{"formula": "Al-terminated θ-CuAl2(001)/TiN(001) coincidence interface with Mn on the Al site", "case": "1 solute per 0.72 nm², 1:4 surface unit cell match, twist angle 0°, TiN strain 0.3% and 0.3%", "xc": "r2SCAN meta-GGA", "remark": "not checked against measurements; an idealized interface, with no sites tried inside the TiN", "free-surface segregation energy from a substitutional site in bulk CuAl2 (negative if bound) (solute on the CuAl2 fracture surface) [eV]": -0.03}